Calculated properties

Within r2SCAN+rVV10, tricarbonyl(2,3-dimethylbutadiene)ruthenium adsorbed on a full inhibitor layer of butanal (bound by butanal → C4H7O* + ½ H2; 3.8 per nm²), less one molecule per cell, on bare (0001) face of ruthenium (1.57 nm² cell) (remark: it binds more strongly between the inhibitors) is found to have a closest approach of the molecule's O to any surface Ru atom of 2.14 angstrom, a closest approach of the molecule's C to any surface Ru atom of 1.99 angstrom, a z-position of the precursor Ru relative to the top heavy atom of the undisturbed layer of -1.8 angstrom and a sum of the Bader net atomic charges over the adsorbed molecule of -1.02 e. A Cl atom (in AlCl2; bonded to Al) of reacted AlCl3 (split into AlCl2 (on Al and N) and Cl (on Al)) on bare (10-10) face of AlN (coverage 1.08 per nm²) was studied in HSE06 ΔSCF on r2SCAN+rVV10 geometries (remark: not checked against measurements; other products may be lower), where its EB(Cl 2p3/2) − EB(Cl 2p3/2, Cl bonded to Al in AlCl3 gas) equals -1.72 eV. A surface N atom (bonded to 3 Si, and to Ru of the adsorbate; 1.1 Å below the adsorbate-free surface's top heavy atom) beside the adsorbed product of the step N-H* + RuCp2 → N-Ru(C5H5)* + CpH on β-Si3N4(0001) surface with 6.0 NH2 and 6.0 NH groups per nm² (coverage 0.67 per nm²) was studied in HSE06 ΔSCF on r2SCAN+rVV10 geometries (remark: its lab check passed, but had no case like this; the product may have lower forms), where its N 1s core-electron binding energy (CEBE) from the adsorbate-free substrate's vacuum level on a scale anchored to one measured line equals 401.02 eV and its N 1s chemical shift referenced to the substrate's own N 1s line equals 0.58 eV. Within DD-RSH-CAM, the Ge_Ti defect in tetragonal BaTiO3 (remark: the perfect host is probably unstable at 0 K; this charge state isn't settled) is found to have a nearest-neighbor Ge-O distance (charge state +2) of 1.75 angstrom, a distance of the Ge atom from the lattice site, charge +2 of 0.46 angstrom, a nearest-neighbor Ge-O distance (charge state +1) of 1.80 angstrom, a distance of the Ge atom from the lattice site, charge +1 of 0.25 angstrom, a nearest-neighbor Ge-O distance (charge state 0) of 1.81 angstrom and a distance of the Ge atom from the lattice site, charge 0 of 0.11 angstrom. An In atom (with a share of the trapped electrons; neighbours O at 2.12, 2.19, 2.20, 2.28 and 2.28 Å; nearest metal In at 2.96 Å; 2.07 Å from the defect) at an O vacancy holding one H (charge -1; as H on metal; the missing O was bonded to 3 In; nearest metals In at 1.6 Å, In at 2.1 Å, In at 2.2 Å, Ga at 2.9 Å and Ga at 3.5 Å) in a-InGaZnO4 cooled at a rate of 3 × 10¹² K/s was studied in DFT-r2SCAN (remark: not checked against measurements; a learned potential made the glass; metals trap two of the electrons, and in HSE06 such forms are almost never as stable as charge +1; without the cell's charged background, about 0.2 eV higher per unit of positive charge; with the core hole its sign may differ), where its initial-state contribution to the In 1s binding energy shift from the average over In atoms in the defect-free film equals -0.13 eV and its initial-state In 1s core-level binding energy shift relative to the same atom in the defect-free structure equals 0.31 eV. Au at the Cu(111)/TiN(111) coincidence interface with N-terminated TiN (one solute atom per 0.66 nm², matched at 4:3 surface cells, rotated by 30°, TiN strained by -2.4% and -2.4%) was studied in RPBE (remark: the same calculation in r2SCAN missed its lab check; an idealized interface, with no sites tried inside the TiN), where its Rice-Wang strengthening energy per solute atom (positive = strengthening, negative = embrittling), solute remaining on the Cu surface equals -0.47 eV. Within transition-state theory on HSE06-D3(BJ)//r2SCAN+rVV10, the reaction GeH3* + H* → GeH2* + H2(g) (elimination from an adsorbed fragment; the group's H leaves with the other site's H) at two neighbouring atoms of a step's edge (Si-GeH3 and Si-H) on stepped Si(001)-(2×1) with nonrebonded SB steps, H-terminated except at the reaction site (4.73 nm² cell) (remark: not checked against measurements) is found to have a log10 of the rate constant in s⁻¹ at 400 °C of -2.1, a log10 of the rate constant in s⁻¹ at 600 °C of 1.9, a log10 of the rate constant in s⁻¹ at 800 °C of 4.3 and a log10 of the rate constant in s⁻¹ at 1000 °C of 6.0. An O atom (bonded to 2 In and 2 Zn; 2.77 Å from the defect) at an O vacancy holding two H (charge 0; as two H on metals; the missing O was bonded to 4 In; nearest metals In at 1.9 Å, In at 2.2 Å, In at 2.4 Å, In at 2.4 Å and Ga at 3.4 Å) in amorphous mixed oxide of indium, gallium and zinc in the atomic proportions 3:1:2 was studied in DFT-r2SCAN (remark: not checked against measurements; a learned potential made the glass; with the core hole its sign may differ), where its initial-state contribution to the O 1s binding energy shift from the average over O atoms in the defect-free film equals 0.39 eV and its initial-state O 1s core-level binding energy shift relative to the same atom in the defect-free structure equals 0.07 eV. the interface between fcc Rh(111) and C40-type VSi2(0001) (listed from the bottom up, matched at 3:1 surface cells, strained by up to 1.4%, close-packed rows parallel) was studied in LAK + Landauer transport (remark: the same calculation in r2SCAN missed its lab check on sharp joins of pure metals; an idealized interface), where its RA equals 2.16 fΩ m², its average electron reflection coefficient, incident from the bottom Rh equals 88.3 %, its average electron reflection probability on incidence from the upper VSi2 equals 26.7 % and its Landauer conductance per unit cross-sectional area equals 0.2663 ×10¹⁵ S/m². Within r2SCAN+rVV10, a Cl atom (in Cl2HHfO; bonded to Hf) of the adsorbed product of the step O-HfCl3* + H2O → O-HfCl2(OH)* + HCl (earlier: HfCl4 binds at O-H and loses Cl as HCl) on hydroxyl-covered monoclinic HfO2(-111) with OH densities of 2.3 nm⁻² (terminal) and 2.3 nm⁻² (bridging) (coverage 0.76 per nm²) (remark: the product may have lower forms) is found to have a Cl-Hf bond distance of 2.35 angstrom and a vertical position with respect to the top non-H surface atom prior to adsorption of 2.7 angstrom. Within LAK on r2SCAN geometries, an In atom (bonded to 6 O; 3.87 Å from the defect) at interstitial H (charge -1; as H on metal; nearest metals In at 1.8 Å, In at 1.9 Å, Ga at 3.1 Å, In at 3.2 Å and In at 3.4 Å) in In-Ga-O in the amorphous phase (In:Ga at. ratio 3:1) (remark: such values missed their lab check, which had only other elements; a learned potential made the glass; usually not the lowest form at this charge; includes a lasting rearrangement of the glass) is found to have a ¹¹⁵In nuclear quadrupole coupling constant (C_Q) of -96 MHz. Within harmonic transition-state theory on optB88-vdW//rev-vdW-DF2, the reaction cyclo[C(CH)CHCHCHCH]* → cyclo[CCHCHCHCH]* + CH* on Ni-terminated δ-Ni2Si(100) (axes b < a < c) (remark: the same calculation in rev-vdW-DF2 missed its lab check on barriers) is found to have a log10 k_fwd (s⁻¹) at 200 °C of -7.8, a log10 k_fwd (s⁻¹) at 300 °C of -4.2, a log10 k_fwd (s⁻¹) at 400 °C of -1.6 and a log10 of the site-normalized backward rate constant in s⁻¹ at unit coverages, 300 °C of 4.1. Within a collision-limit estimate on PBE0-D3(BJ), the gas-phase reaction TiCp(OiPr)3 → TiCp(OiPr)2 + OiPr (remark: not checked against measurements) is found to have an upper limit of log10 k∞ (k∞ in s⁻¹) at 200 °C of -17.6, an upper limit of log10 k∞ (k∞ in s⁻¹) at 300 °C of -11.0 and an upper limit of log10 k∞ (k∞ in s⁻¹) at 400 °C of -6.4. Within r2SCAN+rVV10//rev-vdW-DF2, the reaction MoI4* → MoI3* + I* on Mo/Si-terminated tetragonal MoSi2(110) (remark: this method puts whole depositions too far uphill) is found to have a reaction energy E_rxn, non-interacting separate adsorbates of 0.51 eV. Within rev-vdW-DF2, the reaction cyclo[CCCHCHCH]* → CCHCHCHC* on Si-terminated ZrSi2(021) (axes c < a < b) (remark: the saddle has no imaginary mode on a rigid slab) is found to have a breaking C–C bond length in the transition state of 2.31 angstrom, a q_ads(TS), net Bader charge of -2.11 e and a change in forward activation energy on including zero-point energy of -0.06 eV. The Si primary knock-on atom (PKA) in SiO2 (α-quartz structure, bonded to 4 O, 180-atom cell at 0 K, kicked about 3° off the line of one of its bonds, away from that neighbour, 66° from pointing at a bonded neighbour, 68° from the c axis, on a line that passes 1.4 Å from the Si atom 4.7 Å ahead, one trajectory after a recoil of 39.1 eV) was studied in RPBE on r2SCAN geometries (remark: not checked against measurements), where its stored energy E_stored of the displacement damage after structural relaxation equals 7.47 eV. Within r2SCAN+rVV10, adsorbed atomic Br on substrate-free monolayer MoS2 (coverage 0.72 per nm²) is found to have a shortest bond from adsorbate Br to surface S of 2.59 angstrom. a freestanding (110)-oriented tetragonal ZrO2 (P42/nmc) thin film with a thickness of 6 cation layers (indexed on a 3.6 × 3.6 × 5.2 Å cell, with 4 H2O taken up on each face per 26 Å² cell) was studied in HSE06 on r2SCAN+rVV10 geometries (remark: not checked against measurements; some molecules are loosely bound and turn easily; sensitive to the arrangement of H), where its absolute vacuum-level difference between the two surfaces equals 0.00 eV and its ionisation energy minus that of the adsorbate-free film (taken from the bulk valence band edge, mean of both sides) equals -1.38 eV. Within r2SCAN with a full core hole, an O atom (neighbours Ga at 1.92 Å (which has 5 O), Ga at 1.96 Å (3 O), Ga at 2.03 Å (5 O), Ga at 2.10 Å (5 O); 3.53 Å from the defect) at an O vacancy (charge 0; the missing O was bonded to 3 Ga; nearest metals Ga at 1.2 Å, Ga at 1.9 Å, Ga at 2.5 Å, Ga at 3.3 Å and Ga at 3.4 Å) in amorphous Ga2O3 (remark: such values missed their lab check; a learned potential made the glass; includes a lasting rearrangement of the glass) is found to have an O K-edge XAS onset shift vs. the same atom in the defect-free structure of 0.51 eV and an O K-edge XAS spectral centroid relative to that of the same atom in the absence of the defect of 0.18 eV. Within r2SCAN+rVV10, an adatom of S on free-standing monolayer h-BN (remark: not checked against measurements) is found to have a binding energy of the free neutral atom to the sheet (positive if bound) of 0.77 eV. the gas-phase ion-pair formation e⁻ + SiH3(CH2tBu) → SiH2(CH2tBu)⁺ + H⁻ + e⁻ was studied in r2SCAN-D4//ωB97X-D3(BJ) (remark: not checked against measurements), where its Eth (thermochemical, 0 K) equals 9.88 eV. The V_C defect in 4H-SiC (space group P63mc) (4H polytype, charge +1, spin 1/2, on the quasi-cubic site of C, about Cs symmetry, nucleus: Si with 4 C at 1.88 to 1.89 Å, 5.1 Å from the atom with the most spin) was studied in r2SCAN on HSE06 geometries, where its site spin magnetisation (Voronoi-cell integration) equals 0.005 electrons. an extra aluminum atom in compacted amorphous SiO2 (charge +1, Fermi level at mid-gap, mean over cells' lowest sites) was studied in PBEsol on r2SCAN geometries (remark: not checked against measurements; the glass is a bond-switching model), where its solution energy with bulk aluminum as the reference state equals 0.63 eV and its E_sol vs. isolated Al atom equals -3.18 eV. The H_O defect in ZnO (charge +1) was studied in DFT-HSE06, where its H–Zn interatomic distance (3 closest Zn neighbours) equals 2.00 angstrom and its d(H–Zn) for the 4th nearest Zn atom equals 2.38 angstrom. the gas-phase reaction Ti(NEt2)4 → Ti(NHEt)(NEt2)3 + C2H4 was studied in transition-state theory on r2SCAN-D4//PBE0-D3(BJ) (remark: not checked against measurements), where its log10 of the high-pressure-limit rate constant in s⁻¹ at 200 °C equals -14.9, its log10 of the high-pressure-limit rate constant in s⁻¹ at 300 °C equals -10.0 and its log10 of the high-pressure-limit rate constant in s⁻¹ at 400 °C equals -6.5. The reaction SiH2Cl2 → SiH2Cl* + Cl* (dissociative adsorption) on Cu(111) surface, no adsorbates or surface termination groups (0.88 nm² cell) was studied in r2SCAN+rVV10 (remark: not checked against measurements), where its ΔE_ads before reaction (negative if bound) equals -0.79 eV, its reaction energy ΔE, separated reactants → product equals -1.24 eV and its best-site reaction energy, separated reactants to product (best of the sites found) equals -1.33 eV. The reaction O-H* + HfCl4 → O-HfCl3* + HCl at a full inhibitor layer of butylphosphonic acid (bound by BuPO3H2 + OH* → PC4H10O3* + H2O; 5.6 per nm²), less one molecule per cell, on OH-covered Cu2O(100) (5.6 bridging OH per nm²), a model for native Cu oxide (1.43 nm² cell) was studied in HSE06-D3(BJ)//r2SCAN+rVV10 (remark: not checked against measurements; the reference layer relaxed to a lower form), where its reaction energy from the separated reactants to the separated products equals -0.07 eV. A Zn atom (bonded to 4 O at 1.90 to 1.98 Å) in amorphous In-Zn oxide (In:Zn = 1:2) (defect-free, quenched sample 2) was studied in r2SCAN with semicore states (remark: such values missed their lab check; a learned potential made the glass), where its ⁶⁷Zn quadrupole coupling constant (C_Q) equals 18.0 MHz. Within rev-vdW-DF2, the bond-breaking step that turns adsorbed CHCCHCC into adsorbed CCCHCC plus hydrogen adatom on Al/Rh-terminated RhAl(110) (remark: this method missed its lab check) is found to have an intrinsic activation energy of the surface step, from the adsorbed reactant of 1.04 eV. CoTe2 (space group P-3m1) (r2SCAN structure) was studied in r2SCAN + Boltzmann transport with a constant relaxation time (remark: this method missed its lab check on Hall coefficients for a constant mean free path; without dispersion, so weakly bound layers or chains may lie too far apart; so anisotropic that a polycrystal's value can lie far from the mean), where its ordinary low-field Hall coefficient RH for B ∥ a at 295 K (negative for electrons) equals 2.09 ×10⁻¹⁰ m³/C, its ordinary weak-field Hall coefficient at 295 K with the field along the c axis (negative for electron-like carriers) equals 2.78 ×10⁻¹⁰ m³/C and its orientation-averaged normal Hall coefficient at 295 K (low field, negative for n-type conduction) equals 2.32 ×10⁻¹⁰ m³/C. Tricarbonyl(1,3-cyclohexadiene)ruthenium adsorbed on a full inhibitor layer of butanal (bound by butanal → C4H7O* + ½ H2; 5.6 per nm²), less one molecule per cell, on bare (100) face of TiN (1.78 nm² cell) was studied in transition-state theory on r2SCAN+rVV10 (remark: not checked against measurements; its electronic state is in doubt; with estimated vibrations), where its log10(k_des/s⁻¹) for molecular desorption at 150 °C equals 11.8. Within CCSD(T)//ωB97X-D3(BJ), the gas-phase dissociative electron attachment e⁻ + RuCpH → RuCp + H⁻ (remark: not checked against measurements; some of this molecule's thresholds have a large triples correction) is found to have an Eth (thermochemical, 0 K) of 2.57 eV.